W2CoCuAl4 [R-3m], on the lattice of Ti2CoCuAl4; OFR2; calculated bandgap energy: 0.00 eV
Co$_3$Pt$_2$ [P$\bar{3}$m1], -0.75% isotropic strain within the (0001) plane; AM05; calculated bandgap energy: 0.00 eV
FeCoPd$_4$Cu$_{10}$ [C2/m]; hybrid DFT (HSE06); calculated bandgap energy: 0.00 eV
In$_2$HfBr$_2$I$_4$ [C2/m], +3% biaxial strain in (100), no Poisson relaxation; WC; calculated bandgap energy: 2.01 eV
SNF [P$\bar{4}$2$_1$c], P = 2 GPa; GW (G₀W₀@r2SCAN); calculated bandgap energy: 5.72 eV
TiSnPtSe$_6$ [R3]; rev-vdW-DF2; calculated bandgap energy: 0.00 eV
CSe$_2$ [Pbcn]; DD-r2SCANH; calculated bandgap energy: 4.26 eV
Ta$_3$Pd$_2$ [I4/mmm]; hybrid DFT (HSE06); calculated bandgap energy: 0.00 eV
Ca$_2$PdAu$_3$Ga$_2$ [P3m1]; hybrid DFT (HSE06); calculated bandgap energy: 0.00 eV
AgIn6Bi [P4/mmm]; BLYP; calculated bandgap energy: 0.00 eV
C5H7N3O3 [P21/c], at 2 GPa; optB88-vdW; calculated bandgap energy: 1.61 eV
HfMo$_3$Se$_2$Te$_6$ [P3m1], uniaxial strain ε = -2.4% along [0001]; hybrid DFT (HSE06); calculated bandgap energy: 0.00 eV
Ta$_4$FeP [P4/mcc], +2.4% isotropic strain within the (001) plane; SCAN; calculated bandgap energy: 0.00 eV
PtCu$_2$Al$_4$ [C2/m], same cell size and shape as CoCu$_2$Al$_4$; hybrid DFT (HSE06); calculated bandgap energy: 0.00 eV
Ba$_3$Ta$_2$CrO$_9$ [P$\bar{3}$m1], uniaxial strain ε = +2% along [0001]; PBEsol+DMFT; calculated bandgap energy: 0.00 eV
Pt$_7$Cu [Fm$\bar{3}$m], uniaxial strain ε = +2% along [111]; DFT (r2SCAN); calculated bandgap energy: 0.00 eV
K$_4$Ta$_3$NbO$_{12}$ [Im$\bar{3}$m], -1% isotropic strain within the (111) plane; DFT (r2SCAN); calculated bandgap energy: 2.39 eV
HgBe$_4$S$_3$Se$_2$ [Imm2]; hybrid DFT (HSE06); calculated bandgap energy: 2.87 eV
VPd7 [I4/mmm]; WC; calculated bandgap energy: 0.00 eV
NbAlF$_3$ [Pm$\bar{3}$m]; DFT (LDA); calculated bandgap energy: 0.00 eV
K2Fe2AlGaH12 [C2], +3% biaxial strain in the (001) plane, other dimensions held; DFT (r2SCAN); calculated bandgap energy: 1.64 eV
LaCuCdAs$_2$ [P3m1]; r2SCAN0; calculated bandgap energy: 1.44 eV
InGaBi$_2$ [P3m1]; hybrid DFT (HSE06); calculated bandgap energy: 0.00 eV
FeGa$_4$ [P4/mmm]; DFT (LDA); calculated bandgap energy: 0.00 eV